Within transition-state theory on optB88-vdW//r2SCAN+rVV10, the reaction [C4H7O]* + HfCl4 → Cl* + [C4H7O]HfCl3* at a full inhibitor layer of butanal (bound by butanal → C4H7O* + ½ H2; 5.9 per nm²) on clean Mo(110) (1.54 nm² cell, gas at 10 Pa) (remark: not checked against measurements; a higher saddle may lie on the way; an unconfirmed saddle; the product can fall back, so it assumes a further step that takes 1 s; with estimated vibrations) is found to have a log10 of the net rate per site in s⁻¹, ignoring competing reactions (150 °C) of -15.2, a log10 of the net rate per site in s⁻¹, ignoring competing reactions (250 °C) of -14.8 and a log10 of the net rate per site in s⁻¹, ignoring competing reactions (350 °C) of -14.5.

Within r2SCAN meta-GGA, an In atom (neighbours O at 2.08, 2.13, 2.27, 2.29 and 2.32 Å; H at 1.95 Å; nearest metal Zn at 3.18 Å; 1.95 Å from the defect) at an O vacancy holding one H (charge +1; as H on metal; the missing O was bonded to 4 In; nearest metals In at 2.1 Å, In at 2.3 Å, In at 2.3 Å, In at 2.5 Å and Ga at 3.5 Å) in non-crystalline In–Ga–Zn oxide with [In]:[Ga]:[Zn] = 3:1:2 (remark: such values missed their lab check, which had only other elements; a learned potential made the glass) is found to have a quadrupole coupling C_Q of ¹¹⁵In of 256 MHz and a field-gradient asymmetry η of 0.70.

A vacant Ge site next to an As substitutional on Ge in rutile germanium oxide (in its lowest form at each charge) was studied in HSE06 hybrid DFT (remark: the supercell may bias an open shell's anisotropy; not checked against measurements), where its change in formation energy at a hydrostatic volume change of -1.5% (charge -2, Fermi level at the valence band top) equals 103 meV, its change in formation energy at a hydrostatic volume change of +1.5% (charge -2, Fermi level at the valence band top) equals -119 meV, its change in formation energy at -2% biaxial strain in the (001) plane (charge -2, Fermi level at the valence band top) equals 292 meV, its change in formation energy at +2% biaxial strain in the (001) plane (charge -2, Fermi level at the valence band top) equals -349 meV, its change in formation energy at -1% strain under uniaxial stress along [100] in the most favourable orientation (charge -2, Fermi level at the valence band top) equals 43 meV and its change in formation energy at +1% strain under uniaxial stress along [100] in the most favourable orientation (charge -2, Fermi level at the valence band top) equals -47 meV.

A neutral Sn atom on Si's site in H-covered Si(001)-2×1, strained by −1.5% in its plane (2.29 nm² cell) was studied in r2SCAN+rVV10, where its Hirshfeld charge of the Sn atom (in the sixth atomic layer) equals 0.08 e and its Hirshfeld charge of the Sn atom (in the ninth atomic layer) equals 0.08 e.